| compound | space group | case | theory | result |
|---|---|---|---|---|
| AgIn3 | Pm-3m | Sn substituting for In (10-fold site), 1 in 18 | r2SCAN | unit-cell edge length a 6.732 Å; ⟨d_NN⟩ (dopant site, 10-fold coordination) 3.199 Å; ΔV_atom/V_atom 0.394 % |
| Mg2Pb2SnS5 | R-3m | (11-20) surface, 5.9 Å film | PBEsol | EA 3.83 eV |